DFT results

crystal; space group; case; theory; remark; result
SnSiCo6Ge4; P6/mmm; -; PET-OMat-S (machine-learned potential); -; volume 14.2 Å³ per atom
Mg2Al2S3Te2; P-3m1; sheet, 1 layer; HSE06+D3; -; ionization potential 5.79 eV
NbRuAl2; #123; -; r2SCAN; -; "lattice constant a 2.973 Å; lattice constant c 6.782 Å"
PbMnBr4; #10; sheet, 1L nanosheet; rVV10; -; electron affinity 4.45 eV
CaY2Cu6(10-10); #191; t_film = 12.5 Å; r2SCAN; -; work function 3.69 eV
CdHgZn3Te5; #160; -; Stillinger-Weber (force field); -; "elastic constant C44 15.98 GPa; Poisson's ratio (Hill average) 0.326; longitudinal speed of sound in a polycrystal 3.461 km/s; transverse speed of sound in a polycrystal 1.758 km/s; elastic Debye temperature 187.9 K"
NpH3; #164; neutral vacant neptunium site, supercell of 48 atoms, under hydrogen-rich conditions; r2SCAN; doubtful: it includes the strain energy of another functional's geometry; defect formation energy 2.16 eV
ZrHf3TaCo; Imm2; -; GAM; doubtful: it includes the strain energy of another functional's geometry; energy of mixing from ZrHf4Co and ZrTa4Co in the P4/mmm structure 7.941 meV/atom